compound; case; theory; Hirshfeld charge on Ga [e]; Hirshfeld charge on each Cl atom [e]; Hirshfeld charge on the 3-dimethylaminopropyl ligand [e]; Hirshfeld spin on Ga; Hirshfeld spin density on each chlorine atom; Hirshfeld spin population on the 3-dimethylaminopropyl ligand
gaseous GaCl2(dmp)⁺; doublet, cation of: dichloro(3-dimethylaminopropyl)gallium; ωB97X-D3(BJ); 0.50; -0.13; 0.76; 0.12; 0.06; 0.77